First-principles data

crystal  symmetry  case  experiment  functional  remark  result
ordered YSc0.5In0.5N2 (0 1 0) surface  C2/m, monoclinic  6.7 Å thick  -  HSE03  -  theoretical minimum direct band gap 1.599 eV
3R-WS2  R3m, rhombohedral  2D sheet, 3-layer-thick film  -  r²SCAN+rVV10  doubtful  electron affinity (EA) 3.94 eV
InNbS2Se2  Pm  -  -  PBE+D3(BJ)  -  theoretical band gap 0.00 eV
ordered AlTe0.5Se0.5  -  neutral vacant Te site (VTe) in a sheet, relative to the pure elements, supercell of 36 atoms  -  DFT (r2SCAN)  -  E_form 2.41 eV
CuFe (1 1 0) surface  P4/mmm, tetragonal  3.5 Å thick  -  MACE-MPA-0 (machine-learned potential)  -  surface formation energy 1.74 J/m^2
AlGa2As3  Cmc21  -  -  HSE06@PBE  -  theoretical band gap 1.72 eV
spinel Sn3N4  -  neutral vacant Sn site (VSn) (4-fold site), 28-atom host supercell  -  DFT (PBE)  -  mean outward relaxation of the nearest neighbours around the defect 0.148 angstrom; greatest distance moved by any host atom 0.148 angstrom
ordered AlP0.2As0.6Sb0.2  P1, triclinic  neutral vacant Al site (VAl) (next to 1 As, 1 P and 2 Sb), relative to the pure elements, supercell of 30 atoms  -  r²SCAN+D4  doubtful: it includes the strain energy of another functional's geometry  E_form 3.26 eV
AlScO3  R3c, rhombohedral  -  AlScO3 (perovskite, Pnma): transverse speed of sound = 5.72 km/s (isotropic aggregate value)  MACE-MPA-0 (machine-learned potential)  -  aggregate shear-wave velocity V_S 5.086 km s⁻¹; Debye temperature from elastic constants 780.6 K
ordered Hf0.5Zr0.5O2  P21/m, monoclinic  -  -  SevenNet-l3i5 (machine-learned potential)  -  ΔE_f -3.40 eV atom⁻¹
ordered BiSbSe1.5Te1.5 (0 1 0) surface  Cm, monoclinic  8.4 Å thick  -  DFT (PBE)  -  electron affinity (EA) 4.06 eV
ZrNiAl-type AlPdY (10-10) surface  -  6.2 Å thick  -  DFT (PBE)  -  D(E) averaged from about 0.2 eV below to about 0.2 eV above E_F 0.677 states/eV per atom
NbTaCN  P3m1, trigonal  substitutional O impurity at the C site (OC), 1 out of 9  -  DFT (PBEsol)  -  a 2.969 angstrom; unit-cell parameter c 5.713 angstrom; average of the 6 shortest interatomic distances from the doping site 2.252 angstrom; relative change in mean atomic volume -0.304 %
InPS4  C2  As substituting for S (site 1 of 2), under +0.75% of biaxial strain in the (100) plane, 25% As  -  DFT-LDA  doubtful: the moment doesn't fit the electron count, so bands are partly filled on this k-mesh  total spin magnetic moment of the cell 0.642 μB; maximum site-projected spin moment 0.175 μB
AlAs  -  (110) thin film, about 14 Å thick, with antimony in place of the outermost arsenic  -  DFT-LDA  -  electron affinity (EA) 4.57 eV
ferroelectric orthorhombic ZrO2 (1 0 0) surface  -  13.1 Å thick  -  DFT (PBE)  doubtful: the cells may differ in a second way, such as a distortion that only some of them made, so their differences needn't come from the stated change  ionization potential (IP) 7.24 eV
C49 ZrSi2  -  -  -  DFT (PBEsol)  -  D(E) averaged from about 0.2 eV below to about 0.2 eV above E_F 0.218 states/eV per atom
ZnSnAs2  P3m1  -  -  DFT-LDA  -  minimum optical phonon frequency ω_min at the Γ point (imaginary modes negative) 41.21 1/cm
vacancy-ordered double perovskite TiK2Cl6  Fm-3m, cubic  -  formation enthalpy = -1747 kJ/mol  PET-MAD-S 1.6 (machine-learned potential)  -  ΔE_f -2.10 eV atom⁻¹
WMoTe4  Cm  -  -  hybrid DFT (HSE06)  -  theoretical maximum bandgap in the neighbourhood of the Fermi energy 1.438 eV; theoretical occupied-unoccupied gap 1.438 eV
ordered Zn0.25Hg0.75S  P-43m, cubic  -  -  DFT (PBEsol)  -  density ρ 6.942 g/cc; mean nearest-neighbor separation 2.416 angstrom; a 5.751 angstrom; average distance from Zn to its 4 nearest neighbors 2.339 angstrom; average distance from Hg to its 4 nearest neighbors 2.545 angstrom
hexagonal WO3  P6/mmm  -  WO3 (P21/c): formation enthalpy = -201.45 kcal/mol, or -2.1839 eV/atom (298 K, yellow form)  DFT (PBE)  -  ΔE_f -2.13 eV atom⁻¹
wurtzite BP  P63mc  (10-10) surface, 5.5 Å film  -  DFT (PBEsol)  -  ionization potential (IP) 5.44 eV
Co3Si (0001) surface  P63/mmc, hexagonal  3.9 Å thick  -  DFT (PBE)  doubtful: it includes the strain energy of another functional's geometry  surface formation energy 2.31 J/m^2
ZnMnTe2  -  (10-10) thin film, about 11 Å thick, with sulfur in place of the outermost tellurium  -  PW91  -  magnetic moment 1.07 μB per atom
InScYN3 (1 1 0) surface  I4mm, tetragonal  7.0 Å thick  -  DFT-LDA  -  ionization potential (IP) 4.07 eV
ScYB4  Pmmm, orthorhombic  -  -  DFT (r2SCAN)  -  density ρ 4.393 g/cc; mean nearest-neighbor separation 2.087 angstrom; average distance from Sc to its 12 nearest neighbors 2.606 angstrom; average distance from Y to its 12 nearest neighbors 2.653 angstrom
ZnSe  -  (10-10) thin film, film thickness ~10 Å  -  PBE0@PBE  -  theoretical band gap 3.35 eV
Cu3Sn  P63/mmc  (0001) surface, 8.4 Å film  -  BLYP  -  D(E) averaged from about 0.2 eV below to about 0.2 eV above E_F 0.283 states/eV per atom
BiSbTe3  Cm, monoclinic  2D sheet, 2-layer-thick film  -  PBE+D3(BJ)  doubtful  ionization potential (IP) 4.28 eV
PtHfSi  Pnma, orthorhombic  neutral antisite Si on the Pt sublattice (SiPt), relative to the pure elements, supercell of 24 atoms  -  DFT (PBE)  -  E_form 2.35 eV
Mg3I5Cl  P31m, trigonal  -  -  PET-OMAD-S+D3(BJ) (machine-learned potential)  -  cell volume per atom 29.7 Å3/atom